According to DFT-HSE06, a neutral tellurium-site vacancy (site 1 of 2) in Zn4SeTe3 (No. 25) (32-atom host supercell) has an average nearest-neighbor outward relaxation at the defect site of -0.100 Å and a greatest distance moved by any host atom of 0.866 Å.

At the optB88-vdW level, Rh3Y2Si (No. 194) (remark: doubtful: it includes the strain energy of another functional's geometry) shows a ΔE_f of -0.88 eV per atom.